DFT results

formula	system	theory	remark	result
surface step NH<sub>2</sub>* + O* ⟶ NH* + OH* on RuAl(100) terminated by Al	-	r2SCAN+rVV10//rev-vdW-DF2	not checked against measurements	surface reaction energy ΔE, each adsorbate in its own cell 0.52 eV
amorphous Si<sub>3</sub>N<sub>4</sub> with 4.3×10¹⁴ cm⁻² NH<sub>2</sub> and 4.3×10¹⁴ cm⁻² NH	reaction N-H* + WOCl4 → N-WCl4(OH)*, 1.16 nm² of surface per supercell	HSE06-D3(BJ)//r2SCAN+rVV10	not checked against measurements; its edge-sharing tetrahedra may be unusually reactive; one patch of a glass that a learned potential made; other bonds change too; the slab has a lower form	energy of the adsorbed products relative to the separated reactants, with surface annealing -1.90 eV
otherwise H-terminated Ge(001)-(2×1)	reaction Br* + H* → HBr(g) (recombinative desorption) at the two atoms of one dimer (Ge-Br and Ge-H), slab model with a 2.56 nm² lateral cell	HSE06-D3(BJ)//r2SCAN+rVV10	not checked against measurements	reaction energy with products at infinite separation 2.31 eV; energy change of reaction up to the adsorbed products 1.91 eV; desorption energy of the gas-phase product 0.40 eV
fluorinated beta-Ga<sub>2</sub>O<sub>3</sub>(010), 11.6 F/nm²	ligand transfer F* + BBr3 → Br* + BFBr2, which hands Br to a top Ga atom (originally bonded to 3 F and 2 O), periodic surface cell, 1.37 nm² in area	r2SCAN+rVV10	not checked against measurements; the ligand ends on another atom; the surface is metastable, as it has a lower form	reaction energy at infinite separation of both reactants and products -1.16 eV
hydroxylated (101) face of α-cristobalite (SiO<sub>2</sub>) bearing 4.9 Q³ silanols per nm²	etch step (*O)3Sn(OH) + HF(g) + H2O(g) → (*O)3SnF + H2O(g) + H2O(g) (HF replacing OH, with H2O as the proton's relay; Sn in place of the reacting Si atom), simulation box with 1.63 nm² in-plane area	RPBE//r2SCAN+rVV10	not checked against measurements	energy of reaction for infinitely separated reactants and products -0.25 eV; reaction energy ΔE<sub>r</sub> (free reactants to adsorbed products, desorption excluded) -0.87 eV; energy cost of releasing both volatile products from the surface into the gas phase 0.62 eV
the reaction Al(Me-amd)(CH3)* → Al(Me-amd)* + CH3* on Co(0001)	Me-amd: N,N'-dimethylacetamidinate	RPBE//rev-vdW-DF2	this method puts whole depositions too far uphill	surface reaction energy ΔE, each adsorbate in its own cell -0.52 eV
CH<sub>3</sub>C(O)<sub>2</sub>CHC(CH<sub>3</sub>)O(ad) → acac(ad) + O(ad) on copper (111)	acac: acetylacetonate	optB88-vdW//rev-vdW-DF2	not checked against measurements	surface reaction energy ΔE, each adsorbate in its own cell -0.33 eV
amorphous SiO_x (x = 1.75) in a supercell of composition Si<sub>40</sub>O<sub>70</sub>	reaction Si-O + NH3 → Si-NH2 + H-O of one molecule with one Si-O bond, breaking one 1.63 Å bond, chosen for its low saddle-point energy, between an attacked Si with 4 O ligands and a leaving O linking 2 Si at an angle of 137°	r2SCAN on r2SCAN+rVV10 geometries	the same calculation in r2SCAN+rVV10 missed its lab check on reaction energies; the glass is a bond-switching model	reaction energy relative to the gas-phase molecule and the pristine glass (negative = exothermic) 0.21 eV
a-Al<sub>2</sub>O<sub>3</sub> with a surface OH coverage of 7.2 per nm²	reaction O-H* + Ru(EtCp)(NC4H4) → O-Ru(EtCp)* + pyrrole (Ru(EtCp)(NC4H4) = (ethylcyclopentadienyl)(pyrrolyl)ruthenium), 1.11 nm² of surface per supercell	r2SCAN+rVV10	not checked against measurements; one patch of a glass that a learned potential made; the slab has a lower form	ΔE<sub>rxn</sub> (separated reactants → adsorbed products) -0.42 eV; reaction energy including product desorption, relative to the separated reactants -0.26 eV; E<sub>des</sub> of the gaseous product 0.16 eV
TiN(100) (clean surface)	reaction [C4H12NSi]* + Hf(NMe2)4 → NMe2* + [C4H12NSi]Hf(NMe2)3* (Hf(NMe2)4 = tetrakis(dimethylamido)hafnium) at a full inhibitor layer of bis(dimethylamino)dimethylsilane (bound by SiMe2(NMe2)2 → SiC4H12N* + C2H6N*; 1.1 per nm²), 1.78 nm² of surface per supercell	r2SCAN+rVV10	not checked against measurements; other bonds change too	ΔE<sub>rxn</sub> (separated reactants → adsorbed products) 0.90 eV
bare W(110)	reaction MoOCl4 → MoOCl3* + Cl* at a full inhibitor layer of acetic acid (bound by AcOH → C2H3O2* + ½ H2; 7.4 per nm²), less one molecule per cell,, 1.48 nm² cell	r2SCAN+rVV10	not checked against measurements; a product has no bond to the surface, and might desorb; the inhibitors move aside, over an unknown barrier	ΔE<sub>rxn</sub> (separated reactants → adsorbed products) -1.90 eV
clean (0001) surface of ruthenium	reaction Hf(OtBu)4 → Hf(OtBu)3* + OtBu* (Hf(OtBu)4 = tetrakis(tert-butoxo)hafnium) at a full inhibitor layer of pyridine (bound by pyridine → pyridine*; 2.5 per nm²), less one molecule per cell,, 1.57 nm² of surface per supercell	rev-vdW-DF2//r2SCAN+rVV10	not checked against measurements	ΔE<sub>rxn</sub> (separated reactants → adsorbed products) -0.63 eV
*RhO(CH<sub>2</sub>CHCH<sub>2</sub>) → *Rh(CH<sub>2</sub>CHCH<sub>2</sub>) + *O over Rh(111)	-	r2SCAN+rVV10//rev-vdW-DF2	this method puts whole depositions too far uphill; the slab's lower magnetic state isn't used	surface reaction energy ΔE, each adsorbate in its own cell -0.02 eV
a-HfO<sub>2</sub> with a surface OH coverage of 6.7 per nm²	reaction O-H* + Hf(OtBu)4 → O-Hf(OtBu)3* + tBuOH (Hf(OtBu)4 = tetrakis(tert-butoxo)hafnium) at a full inhibitor layer of butanethiol (bound by BuSH + OH* → C4H9S* + H2O; 3.3 per nm²), 1.19 nm² of surface per supercell	r2SCAN+rVV10	not checked against measurements; a surface atom is drawn up, over an unknown barrier; one patch of a glass that a learned potential made	ΔE<sub>rxn</sub> (separated reactants → adsorbed products) 0.10 eV; reaction energy including product desorption, relative to the separated reactants 0.52 eV
Al(CH<sub>3</sub>)I<sub>2</sub>(ads) → Al(CH<sub>3</sub>)I(ads) + I(ads) on Al<sub>3</sub>Sc(111) with mixed Al/Sc termination	-	RPBE//rev-vdW-DF2	this method puts whole depositions too far uphill	surface reaction energy ΔE, each adsorbate in its own cell -0.22 eV
(3 NH<sub>2</sub> + 1 NH<sub>3</sub>) per 4 top Al atoms on AlN(0001)	reaction MoO2Br2 → MoO2Br2* (in which the surface's N-H bond parts), 1.00 nm² of surface per supercell	optB88-vdW//r2SCAN+rVV10	not checked against measurements; the polar slab has an unscreened field	energy of the adsorbed products relative to the separated reactants, with surface annealing -0.68 eV